At the HSE06 level, orthorhombic Bi(HSeO3)(SeO3) (space group Cmc2_1) shows a computed VBM–CBM gap of 5.12 eV.

According to r2SCAN, tetragonal zinc cyanamide(1 1 0) surface (space group I-42d) has an E_vac − E_VBM (semilocal DFT) of 6.91 eV and an electron affinity (semilocal DFT) of 3.04 eV.

According to r2SCAN, β-Ge3N4 (space group P63/m) has a bulk modulus of 199 GPa. In the lab, it shows a bulk modulus of 218 GPa (β).

At the r2SCAN level, NiP (space group Pbca) shows a ρ of 5.96 g cm⁻³, a formation energy ΔEcp relative to the most competing phases of 17 meV/atom, an energy of cohesion of 4.49 eV per atom and a N(EF) of 0.29 per eV per atom.

According to r2SCAN, rhombohedral KSc4Zr4Nb2C9F2 (space group R-3m) has a ρ of 5.33 g cm⁻³, a formation energy ΔEcp relative to the most competing phases of 46 meV/atom, an energy of cohesion of 6.80 eV per atom and a N(EF) of 0.11 per eV per atom.

According to rev-vdW-DF2, trigonal Sc2RhTe6 (space group P-31m) has a formation energy from the elements of -0.70 eV per atom.

At the r²SCAN+rVV10 level, rhombohedral AsS3 (space group R-3c) shows a ρ of 2.58 g cm⁻³ and an energy of cohesion of 3.11 eV per atom.

According to r²SCAN+U+rVV10, rhombohedral CoHPO3 (space group R-3) has a volume per atom of 10.8 Å3/atom.